| crystal | space group | method | incompressibility [GPa] |
|---|---|---|---|
| silver oxalate | #14 | r²SCAN | 51 |
| La₃Ag₂Au | #65 | r²SCAN | 60 |